DFT results

rev-vdW-DF2 run on MoBr4* on Si-terminated tetragonal MoSi2(112) with Cl* preadsorbed at 8.1 nm⁻², A = 1.24 nm² (remark: the layer has a lower arrangement that the search missed; may include a further rebuilding of the surface; a rough estimate, and no saddle) finished: energy required to push the molecule through the adsorbed layer, relative to the gas = 0.37 eV
rev-vdW-DF2 run on Nb(CH3)3Cl2 adsorbed on Si-terminated NbSi2(10-12) precovered with 3.3 N(CH3)2 per nm², 1.53 nm² cell (remark: the search may have missed a lower arrangement of the layer; a rough estimate, and no saddle; the path's top lies elsewhere) finished: energy required to push the molecule through the adsorbed layer, relative to the gas = 0.91 eV
optB88-vdW//rev-vdW-DF2 run on Al(C2H5)3 on Al-terminated Al3Ti(110) with 7.1 preadsorbed CH3 per nm², A = 1.4 nm² (remark: the layer has a lower arrangement that the search missed; the search may have missed a lower arrangement of the layer; the layer is metastable; a rough estimate, and no saddle; the path's top lies elsewhere) finished: energy required to push the molecule through the adsorbed layer, relative to the gas = 0.92 eV
rev-vdW-DF2 run on H2(ads) on (Al,Rh)-terminated RhAl(110) with F preadsorbed at 9.9 nm⁻², A = 1.01 nm² (remark: the layer has a lower arrangement that the search missed; the search may have missed a lower arrangement of the layer; may include a further rebuilding of the surface; a rough estimate, and no saddle) finished: energy required to push the molecule through the adsorbed layer, relative to the gas = 0.10 eV
optB88-vdW//rev-vdW-DF2 run on Si3H8 adsorbed on Si-terminated Mo3Si(110) precovered with 5.9 I per nm², A = 1.35 nm² (remark: a rough estimate, and no saddle) finished: energy required to push the molecule through the adsorbed layer, relative to the gas = 0.83 eV
r2SCAN+rVV10//rev-vdW-DF2 run on TaBr5 on Al-terminated Al3Ta(110) with 3.6 preadsorbed CH3CH(CH2)CH3 per nm², A = 1.4 nm² (remark: a rough estimate, and no saddle; the path's top lies elsewhere) finished: energy required to push the molecule through the adsorbed layer, relative to the gas = 0.78 eV
RPBE//rev-vdW-DF2 run on TiBr4 adsorbed on Al-terminated γ-TiAl(110) precovered with 3.7 CH3CH(CH2)CH3 per nm², A = 1.37 nm² (remark: may include a further rebuilding of the surface; a rough estimate, and no saddle) finished: energy required to push the molecule through the adsorbed layer, relative to the gas = 3.32 eV